Computed values

compound & space group & method & remark & result \\
\hline
Ti₂N₂O & Cmc2₁ & DFT (LDA) & - & shear modulus (Hill average) 26.90 GPa; Young's modulus (Hill average) 74.31 GPa; Poisson's ratio (Hill average) 0.381; longitudinal speed of sound in a polycrystal 6.931 km/s; transverse speed of sound in a polycrystal 3.034 km/s \\
Mn₆Zn₂CN & Fm3̄m & MACE-MPA-0 (machine-learned potential) & - & shear modulus (Hill average) 74.59 GPa; Young's modulus (Hill average) 188.9 GPa; highest zone-centre vibration of the computed cell 579.7 cm⁻¹; energy of mixing from Mn3ZnC and Mn3ZnN in the Pm-3m structure 1.430 meV/atom; Poisson's ratio (Hill average) 0.267; longitudinal speed of sound in a polycrystal 5.799 km/s \\
sodium lanthanum titanium oxide NaLaTi₂O₆ & C2/m & SevenNet-0 (machine-learned potential) & - & shear modulus (Hill average) 31.20 GPa; Young's modulus (Hill average) 80.63 GPa; Poisson's ratio (Hill average) 0.292; longitudinal speed of sound in a polycrystal 5.427 km/s; transverse speed of sound in a polycrystal 2.942 km/s; elastic Debye temperature 385.6 K \\
strontium calcium sulfide Sr₄CaS₅ & I4/mmm & SevenNet-l3i5+D3(BJ) (machine-learned potential) & - & shear modulus (Hill average) 30.09 GPa; Young's modulus (Hill average) 76.31 GPa; elastic constant C11 92.44 GPa; elastic constant C12 48.44 GPa; elastic constant C13 23.16 GPa; elastic constant C33 118.6 GPa \\
Cd5HgS4Te2 & P1 & DFT-PBEsol & - & shear modulus (Hill average) 15.95 GPa; Young's modulus (Hill average) 43.51 GPa; Poisson's ratio (Hill average) 0.363; longitudinal speed of sound in a polycrystal 3.600 km/s; transverse speed of sound in a polycrystal 1.667 km/s \\
Sc-Ir compound Sc₄Ir₃ & R3̄m & SevenNet-l3i5 (machine-learned potential) & - & shear modulus (Hill average) 29.95 GPa; Young's modulus (Hill average) 82.62 GPa; elastic constant C11 150.6 GPa; elastic constant C12 99.06 GPa; elastic constant C13 93.38 GPa; elastic constant C33 153.8 GPa \\
Ta-W-Nb compound TaWNb₄ & Cmmm & PET-OMat-S (machine-learned potential) & - & shear modulus (Hill average) 20.50 GPa; Young's modulus (Hill average) 59.35 GPa; Poisson's ratio (Hill average) 0.447; longitudinal speed of sound in a polycrystal 4.344 km/s; transverse speed of sound in a polycrystal 1.340 km/s; elastic Debye temperature 173.9 K \\
zirconium selenide ZrSe₂ & C2/m & DFT-PBEsol & - & shear modulus (Hill average) 29.78 GPa; Young's modulus (Hill average) 72.82 GPa; Poisson's ratio (Hill average) 0.223; longitudinal speed of sound in a polycrystal 3.874 km/s; transverse speed of sound in a polycrystal 2.314 km/s \\
Sc-Ag compound ScAg₅ & P6̄2m & PET-OMAD-S (machine-learned potential) & - & shear modulus (Hill average) 34.29 GPa; Young's modulus (Hill average) 93.08 GPa; elastic constant C11 159.7 GPa; elastic constant C12 95.12 GPa; elastic constant C13 71.89 GPa; elastic constant C33 179.5 GPa \\
titanium niobium germanide TiNbGe & P6̄2m & PET-OMAD-S (machine-learned potential) & - & shear modulus (Hill average) 71.33 GPa; Young's modulus (Hill average) 185.1 GPa; elastic constant C11 255.1 GPa; elastic constant C12 102.6 GPa; elastic constant C13 114.6 GPa; elastic constant C33 203.3 GPa \\
Cr2Mn3Al & P4/mmm & MACE-MPA-0 (machine-learned potential) & - & shear modulus (Hill average) 108.3 GPa; Young's modulus (Hill average) 261.9 GPa; elastic constant C11 257.0 GPa; elastic constant C12 86.98 GPa; elastic constant C13 84.75 GPa; elastic constant C33 329.5 GPa \\
CsNaK4I6 & C2/m & PET-OMAD-S+D3(BJ) (machine-learned potential) & - & shear modulus (Hill average) 6.47 GPa; Young's modulus (Hill average) 16.81 GPa; highest zone-centre vibration of the computed cell 141.2 cm⁻¹; energy of mixing from NaK2I3 and CsK2I3 in the P-3m1 structure 11.98 meV/atom; Poisson's ratio (Hill average) 0.299; longitudinal speed of sound in a polycrystal 2.462 km/s \\
Co-Al compound CoAl₄ & R3̄m & PET-OMat-S (machine-learned potential) & - & shear modulus (Hill average) 36.88 GPa; Young's modulus (Hill average) 98.50 GPa; elastic constant C11 147.5 GPa; elastic constant C12 68.74 GPa; elastic constant C13 76.70 GPa; elastic constant C33 159.8 GPa \\
gadolinium gallium oxide GdGa₃O₆ & C2/m & DFT-r2SCAN & - & shear modulus (Hill average) 62.53 GPa; Young's modulus (Hill average) 162.7 GPa; highest zone-centre vibration of the computed cell 775.7 cm⁻¹; largest spin moment on one atom 6.911 μB; Poisson's ratio (Hill average) 0.301; longitudinal speed of sound in a polycrystal 5.986 km/s \\
barium indium phosphide BaIn₂P₂ & R3̄m & DFT-PBEsol & - & shear modulus (Hill average) 32.61 GPa; Young's modulus (Hill average) 81.25 GPa; elastic constant C11 101.8 GPa; elastic constant C12 23.83 GPa; elastic constant C13 32.03 GPa; elastic constant C33 100.1 GPa \\
zinc gallium oxide Zn₂Ga₂O₅ & R3m & MACE-MPA-0+D3(BJ) (machine-learned potential) & - & shear modulus (Hill average) 47.55 GPa; Young's modulus (Hill average) 130.1 GPa; elastic constant C11 227.1 GPa; elastic constant C12 158.9 GPa; elastic constant C13 106.7 GPa; elastic constant C33 277.4 GPa \\
Nb-Ta compound NbTa₃ & P4/mmm & PET-OMAD-S (machine-learned potential) & - & shear modulus (Hill average) 22.45 GPa; Young's modulus (Hill average) 64.49 GPa; elastic constant C11 198.7 GPa; elastic constant C12 150.9 GPa; elastic constant C13 154.4 GPa; elastic constant C33 197.0 GPa \\
Mn2FeSi & F-43m & PET-OMat-S (machine-learned potential) & not the ground state & shear modulus (Hill average) 135.3 GPa; Young's modulus (Hill average) 337.7 GPa; elastic constant C11 367.4 GPa; elastic constant C12 151.5 GPa; elastic constant C44 157.3 GPa; Poisson's ratio (Hill average) 0.248 \\
In-Rh-Ga compound In₃RhGa₂ & Immm & MACE-MPA-0 (machine-learned potential) & - & shear modulus (Hill average) 16.51 GPa; Young's modulus (Hill average) 45.41 GPa; Poisson's ratio (Hill average) 0.375; longitudinal speed of sound in a polycrystal 3.256 km/s; transverse speed of sound in a polycrystal 1.454 km/s; elastic Debye temperature 177.6 K \\
potassium indium sulfide KInS & Cmcm & PET-MAD-S 1.6 (machine-learned potential) & - & shear modulus (Hill average) 12.37 GPa; Young's modulus (Hill average) 31.71 GPa; Poisson's ratio (Hill average) 0.282; longitudinal speed of sound in a polycrystal 3.410 km/s; transverse speed of sound in a polycrystal 1.878 km/s; elastic Debye temperature 202.0 K \\
CdB2SiO6 & R-3 & MACE-MPA-0 (machine-learned potential) & - & shear modulus (Hill average) 79.11 GPa; Young's modulus (Hill average) 203.8 GPa; elastic constant C11 385.0 GPa; elastic constant C12 120.3 GPa; elastic constant C13 82.92 GPa; elastic constant C33 193.8 GPa \\
cesium gold bromide Cs₃Au₂Br & P4/mmm & MACE-MPA-0 (machine-learned potential) & - & shear modulus (Hill average) 5.84 GPa; Young's modulus (Hill average) 15.02 GPa; elastic constant C11 22.68 GPa; elastic constant C12 5.69 GPa; elastic constant C13 6.97 GPa; elastic constant C33 21.10 GPa \\
Sn₄SSe₂Te & Cmmm & DFT (LDA) & - & shear modulus (Hill average) 33.31 GPa; Young's modulus (Hill average) 83.74 GPa; Poisson's ratio (Hill average) 0.257; longitudinal speed of sound in a polycrystal 4.021 km/s; transverse speed of sound in a polycrystal 2.300 km/s; elastic Debye temperature 256.4 K \\
titanium tungsten niobium carbide TiW₂NbC₄ & Pmm2 & MACE-MPA-0 (machine-learned potential) & - & shear modulus (Hill average) 158.3 GPa; Young's modulus (Hill average) 411.2 GPa; Poisson's ratio (Hill average) 0.299; longitudinal speed of sound in a polycrystal 7.097 km/s; transverse speed of sound in a polycrystal 3.802 km/s; elastic Debye temperature 576.4 K \\